DFT results

DFT-r2SCAN gives TaNb2W4Cr (R-3m) a volume of 16.1 Å³/atom.

DFT-r2SCAN predicts that tetragonal Fe-Pd-Cu compound FePd₂Cu (I4/mmm) (parallel spin alignment) has a magnetic moment per atom of 0.97 Bohr magnetons per atom.

PET-MAD-S 1.6 (machine-learned potential) predicts that monoclinic Ti-Mo compound Ti₄Mo₃ (Cm) has a lowest optical-branch frequency at the BZ center (negative for an imaginary mode) of 121.4 1/cm.

DFT-HSE06 predicts that rhombohedral sodium silver thallium fluoride Na₂AgTlF₆ (R3) ((112̄0) plane strained biaxially by -1%) has a computed bandgap of 2.93 eV.

DFT-r2SCAN predicts that Na2IrF6 (P-31m) (+0.5% biaxial strain in the (0001) plane) has a max. atomic spin moment m_s of 0.605 μ_B.

DFT-HSE06 gives KRb5Ag2Br4 (C2/m) (-2.25% uniaxial strain along [100]) an electron band mass of 0.62 m₀.

SCC-DFTB+LJ (tight binding) predicts that C28H30O2S2 (P-1) (remark: doubtful) has a hole conductivity effective mass (directional harmonic mean) of 6.643 m₀.

DFT (LDA) gives monoclinic Sr₂ZnPBi (P2₁/m) a formation enthalpy of -0.86 eV atom⁻¹.